DFT results

At the r2SCAN+rVV10 level, ZrO2 in the tetragonal P42/nmc structure with Sm replacing 6.25% of the cations, charge-balanced by vacancies on 1.56% of the O sites (zero external stress, random alloy modelled by one Zr30Sm2O63 SQS) shows a volume per cation site of 33.89 Å^3.

At the r2SCAN+rVV10 level, t-phase HfO2 (P42/nmc) doped with 3.12% Ta (cation-site basis) and 1.56% N (anion-site basis) (zero external stress, random alloy modelled by one Hf31TaO63N SQS) (remark: the tetragonal cell is distorted, and is tetragonal only on average; the atoms moved further after the cell was relaxed, which leaves some stress) shows a volume per cation site of 33.21 Å^3.

According to r2SCAN+rVV10, the zinc-blende phase of Al0.75Sc0.25N in which hafnium substitutes for 8.33% of the cations and carbon for 8.33% of the anions (zero external stress, random alloy modelled by one Al32Sc12Hf4C4N44 SQS) has a volume per cation site of 23.58 Å^3.

According to r2SCAN+rVV10, O-deficient orthorhombic Pca2_1 ZrO2 with uncompensated vacancies on 4.69% of the O sites (stress-free Zr32O61 supercell, lowest-barrier unconstrained polarization reversal pathway found in 32 f.u.) (remark: the saddle is unconfirmed) has a volume per cation site at the transition state of 33.71 Å^3 and a calculated band gap E_g (at the transition state) of 1.28 eV.